DFT results

Crystal	Space group	Case	Theory	Result
O2 Ti3(10-10) surface	R-3c	terminated by O2 Ti3 over O2 Ti3	DFT-r2SCAN	direction-averaged surface stress (tensile positive) 0.3 N/m
Bi2 Ge1 S4	R-3m	neutral S vacancy (VS), Wyckoff 6c, x = 0, y = 0, z = 0.13, sulfur-rich	r2SCAN+rVV10	defect formation energy 1.58 eV